Calculated properties

* Ga₅Sb₃N₇As [P3m1, #156], at the lattice parameters of Ga₅Al₃N₇As: HSE06 theoretical electronic band gap 0.00 eV
* InVO₃ [P6₃/mmc, #194]: r2SCAN theoretical electronic band gap 0.65 eV